First-principles data

With r²SCAN, we obtain for a Ga atom (bonded to 4 O; 3.87 Å from the defect) at an O vacancy (charge 0; the missing O was bonded to 4 Ga; nearest metals Ga at 1.5 Å, Ga at 1.8 Å, Ga at 2.3 Å, Ga at 2.3 Å and Ga at 3.4 Å) in glassy Ga$_{2}$O$_{3}$ (remark: not checked against measurements; a learned potential made the glass; with the core hole its sign may differ) an initial-state Ga 1s binding-energy shift (relative to its element's mean in the defect-free film) of -0.34 eV and an initial-state Ga 1s binding-energy shift (relative to the same atom without the defect) of 0.10 eV.

With r²SCAN, we obtain for a Ga atom (bonded to 4 O; 3.67 Å from the defect) at an O vacancy (charge +2; the missing O was bonded to 2 In, 1 Ga and 1 Zn; nearest metals Zn at 1.9 Å, Ga at 2.0 Å, In at 2.3 Å, In at 3.1 Å and In at 3.6 Å) in low-density amorphous structure of InGaZnO$_{4}$ at 5.24 grams per cubic centimetre (remark: not checked against measurements; a learned potential made the glass; includes a lasting rearrangement of the glass; without the cell's charged background, about 0.2 eV higher per unit of positive charge; with the core hole its sign may differ) an initial-state Ga 1s binding-energy shift (relative to its element's mean in the defect-free film) of 0.37 eV and an initial-state Ga 1s binding-energy shift (relative to the same atom without the defect) of 0.37 eV.

With r²SCAN, we obtain for a Ga atom (bonded to 4 O; 2.34 Å from the defect) at interstitial H (charge -1; as a hydroxyl; nearest metals Ga at 2.3 Å, Zn at 2.5 Å, Ga at 2.8 Å, Zn at 2.8 Å and Ga at 2.9 Å) in a-InGaZnO (In:Ga:Zn = 1:3:2) (remark: not checked against measurements; a learned potential made the glass; metals trap two of the electrons, and in HSE06 such forms are almost never as stable as charge +1; without the cell's charged background, about 0.2 eV higher per unit of positive charge; with the core hole its sign may differ) an initial-state Ga 1s binding-energy shift (relative to its element's mean in the defect-free film) of 0.25 eV and an initial-state Ga 1s binding-energy shift (relative to the same atom without the defect) of -0.19 eV.

Calculations on a Ga atom (bonded to 4 O; 3.32 Å from the defect) at interstitial H (charge +1; as a hydroxyl; nearest metals Zn at 2.6 Å, Zn at 2.6 Å, In at 2.6 Å, Zn at 2.8 Å and Zn at 2.8 Å) in amorphous In-Ga-Zn oxide (In:Ga:Zn = 5:1:6) with r²SCAN (remark: not checked against measurements; a learned potential made the glass; includes a lasting rearrangement of the glass; without the cell's charged background, about 0.2 eV higher per unit of positive charge; with the core hole its sign may differ) yield an initial-state Ga 1s binding-energy shift (relative to its element's mean in the defect-free film) of 0.37 eV and an initial-state Ga 1s binding-energy shift (relative to the same atom without the defect) of 0.04 eV.

Calculations on a Ga atom (bonded to 5 O; 3.51 Å from the defect) at an O vacancy holding one H (charge +1; as H on metal; the missing O was bonded to 3 Ga; nearest metals Ga at 1.8 Å, Ga at 2.2 Å, Ga at 2.4 Å, Ga at 3.3 Å and Ga at 3.5 Å) in amorphous Ga-Zn mixed oxide with a molar Ga-to-Zn ratio of 5:1 with r²SCAN (remark: not checked against measurements; a learned potential made the glass; without the cell's charged background, about 0.2 eV higher per unit of positive charge; with the core hole its sign may differ) yield an initial-state Ga 1s binding-energy shift (relative to its element's mean in the defect-free film) of 0.28 eV and an initial-state Ga 1s binding-energy shift (relative to the same atom without the defect) of 0.17 eV.

With r²SCAN, we obtain for a Ga atom (bonded to 5 O; 3.70 Å from the defect) at interstitial H (charge -1; as H on metal; nearest metals In at 1.8 Å, In at 2.2 Å, Zn at 2.4 Å, In at 2.5 Å and In at 3.1 Å) in a-InGaZnO (In:Ga:Zn = 4:2:3) (remark: not checked against measurements; a learned potential made the glass; usually not the lowest form at this charge; without the cell's charged background, about 0.2 eV higher per unit of positive charge; with the core hole its sign may differ) an initial-state Ga 1s binding-energy shift (relative to its element's mean in the defect-free film) of 0.24 eV and an initial-state Ga 1s binding-energy shift (relative to the same atom without the defect) of -0.02 eV.

Calculations on a Ga atom (bonded to 4 O; 3.30 Å from the defect) (the higher in shift of 2 such) at an O vacancy (charge +2; the missing O was bonded to 4 Ga; nearest metals Ga at 2.1 Å, Ga at 2.1 Å, Ga at 2.1 Å, Ga at 2.2 Å and Ga at 3.3 Å) in amorphous In-Ga mixed oxide with a molar In-to-Ga ratio of 1:2 with r²SCAN (remark: not checked against measurements; a learned potential made the glass; without the cell's charged background, about 0.2 eV higher per unit of positive charge; with the core hole its sign may differ) yield an initial-state Ga 1s binding-energy shift (relative to its element's mean in the defect-free film) of 0.19 eV and an initial-state Ga 1s binding-energy shift (relative to the same atom without the defect) of 0.04 eV.

Calculations on a Ga atom (bonded to 4 O; 2.58 Å from the defect) at interstitial H (charge -1; as H on metal; nearest metals In at 1.8 Å, In at 2.2 Å, Ga at 2.6 Å, In at 2.8 Å and In at 3.4 Å) in a-InGaZnO (In:Ga:Zn = 3:1:1) with r²SCAN (remark: not checked against measurements; a learned potential made the glass; usually not the lowest form at this charge; includes a lasting rearrangement of the glass; without the cell's charged background, about 0.2 eV higher per unit of positive charge; with the core hole its sign may differ) yield an initial-state Ga 1s binding-energy shift (relative to its element's mean in the defect-free film) of 0.08 eV and an initial-state Ga 1s binding-energy shift (relative to the same atom without the defect) of -0.24 eV.

Calculations on a Ga atom (bonded to 4 O; 3.98 Å from the defect) at an O vacancy holding one H (charge +1; as H on metal; the missing O was bonded to 1 In and 2 Ga; nearest metals Ga at 1.7 Å, In at 2.2 Å, Ga at 2.8 Å, In at 3.4 Å and Ga at 3.6 Å) in amorphous In-Ga oxide (In:Ga = 1:1) with r²SCAN (remark: not checked against measurements; a learned potential made the glass; includes a lasting rearrangement of the glass; without the cell's charged background, about 0.2 eV higher per unit of positive charge; with the core hole its sign may differ) yield an initial-state Ga 1s binding-energy shift (relative to its element's mean in the defect-free film) of -0.18 eV and an initial-state Ga 1s binding-energy shift (relative to the same atom without the defect) of -0.22 eV.

Calculations on a Ga atom (bonded to 4 O; 3.88 Å from the defect) at interstitial H (charge -1; as a hydroxyl; nearest metals Ga at 2.3 Å, Zn at 2.4 Å, Zn at 2.7 Å, Zn at 2.8 Å and In at 3.0 Å) in a-InGaZnO (In:Ga:Zn = 1:3:6) with r²SCAN (remark: not checked against measurements; a learned potential made the glass; metals trap two of the electrons, and in HSE06 such forms are almost never as stable as charge +1; without the cell's charged background, about 0.2 eV higher per unit of positive charge; with the core hole its sign may differ) yield an initial-state Ga 1s binding-energy shift (relative to its element's mean in the defect-free film) of 0.02 eV and an initial-state Ga 1s binding-energy shift (relative to the same atom without the defect) of 0.10 eV.

With r²SCAN, we obtain for a Ga atom (bonded to 4 O; to 5 O without the defect; 3.72 Å from the defect) at interstitial H (charge +1; as a hydroxyl; nearest metals Zn at 2.5 Å, Zn at 2.5 Å, Zn at 2.5 Å, Ga at 3.2 Å and Ga at 3.2 Å) in a-InGaZnO (In:Ga:Zn = 1:2:1) (remark: not checked against measurements; a learned potential made the glass; without the cell's charged background, about 0.2 eV higher per unit of positive charge; with the core hole its sign may differ) an initial-state Ga 1s binding-energy shift (relative to its element's mean in the defect-free film) of 0.51 eV and an initial-state Ga 1s binding-energy shift (relative to the same atom without the defect) of 0.04 eV.

With r²SCAN, we obtain for a Ga atom (bonded to 4 O; 2.46 Å from the defect) at interstitial H (charge +1; as a hydroxyl; nearest metals Ga at 2.5 Å, In at 2.5 Å, In at 2.5 Å, Zn at 2.7 Å and In at 3.3 Å) in amorphous In-Ga-Zn oxide (In:Ga:Zn = 4:1:1) (remark: not checked against measurements; a learned potential made the glass; without the cell's charged background, about 0.2 eV higher per unit of positive charge; with the core hole its sign may differ) an initial-state Ga 1s binding-energy shift (relative to its element's mean in the defect-free film) of -0.14 eV and an initial-state Ga 1s binding-energy shift (relative to the same atom without the defect) of 0.17 eV.